Rb3SrCu2Cl9 (P-3m1, trigonal) by HSE06 → calculated smallest direct band-gap energy E_g,dir 1.39 eV
Cu4GaTe5 (R3m, rhombohedral) by r2SCAN+rVV10 → ε_2^inter(0.5 eV) 48, ε_2^inter(0.75 eV) 24, ε_2^inter(1 eV) 13, ε_2^inter(1.25 eV) 6.2, ε_2^inter(1.5 eV) 3.9, ε_2^inter(2 eV) 3.1